Crystal; System; Method; Remark; Segregation energy from the same sort of site in bulk NiAl (negative if bound) at the most stable site [eV]
N_i at the Σ3 (112)[1-10] STGB in CsCl-type NiAl; solute coverage 1.24 atoms/nm²; PBEsol; not checked against measurements; -0.65